Calculated properties

orthorhombic TiNb (space group Cmmm, orthorhombic) was studied in GGA-PBEsol, where its density of electronic states g(E) within roughly 0.2 eV on either side of the Fermi level equals 1.629 states/eV per atom, its average Fermi velocity equals 3.825 10⁵ m/s and its total energy with respect to the P3m1 structure equals -129.1 meV atom⁻¹.

C49 TiSi2 (space group Cmcm) (+1.5% biaxial strain in the (001) plane) was studied in GGA-PBEsol (remark: doubtful: the average over energy may be far from the value at the Fermi level itself, and can even change the other way), where its density of electronic states g(E) within roughly 0.2 eV on either side of the Fermi level equals 0.273 states/eV per atom.

C16 Zr2Fe was studied in GGA-PBEsol, where its density of electronic states g(E) within roughly 0.2 eV on either side of the Fermi level equals 1.008 states/eV per atom.

tetragonal Ba2RuTaO6 (space group P4/mmm, tetragonal) ((001) plane strained biaxially by +1%) was studied in GGA-PBE, where its density of electronic states g(E) within roughly 0.2 eV on either side of the Fermi level equals 0.285 states/eV per atom, its spin polarisation of the electronic states near the Fermi level equals -43.05 %, its largest single-site spin moment (m_max) equals 0.853 Bohr magnetons, its strain energy equals 2.761 meV atom⁻¹ and its average of the two in-plane principal stresses (tension taken as positive) equals 3.453 GPa.

Within GGA-PBE, a 2D slab of Mo3Nb2VS12 (+1.5% in-plane biaxial strain) is found to have a density of electronic states g(E) within roughly 0.2 eV on either side of the Fermi level of 0.452 states/eV per atom, a strain energy of 6.045 meV atom⁻¹ and a mean normal membrane stress (tension positive) of 2.092 N/m.

orthorhombic Ta2VTiSi4 (space group Pmm2, orthorhombic) (+4.5% [010]/[001] shear strain) was studied in SCAN, where its density of electronic states g(E) within roughly 0.2 eV on either side of the Fermi level equals 0.431 states/eV per atom.

rhombohedral CoFe (space group R-3m, rhombohedral) (-0.75% strain applied along the [0001] axis) was studied in GGA-PBEsol (remark: doubtful), where its density of electronic states g(E) within roughly 0.2 eV on either side of the Fermi level equals 1.272 states/eV per atom and its spin polarisation of the electronic states near the Fermi level equals -35.10 %.

orthorhombic ordered Zr0.5Ti0.5Si (space group Pmn21, orthorhombic) was studied in GGA-PBE, where its density of electronic states g(E) within roughly 0.2 eV on either side of the Fermi level equals 0.288 states/eV per atom.

rock-salt InN (space group Fm-3m) (-0.8% uniaxial strain along [001]) was studied in GGA-PBEsol (remark: doubtful), where its density of electronic states g(E) within roughly 0.2 eV on either side of the Fermi level equals 0.021 states/eV per atom.

rock-salt VC (space group Fm-3m) was studied in RPBE, where its density of electronic states g(E) within roughly 0.2 eV on either side of the Fermi level equals 0.580 states/eV per atom and its average Fermi velocity equals 4.573 10⁵ m/s.

Within vdW-DF-cx, rhombohedral ordered Hf1.5Ti1.5N2 (space group R32, rhombohedral) is found to have a density of electronic states g(E) within roughly 0.2 eV on either side of the Fermi level of 0.409 states/eV per atom.

tetragonal ordered RuGe0.5Si0.5 (space group P4/mmm, tetragonal) was studied in WC, where its density of electronic states g(E) within roughly 0.2 eV on either side of the Fermi level equals 0.173 states/eV per atom.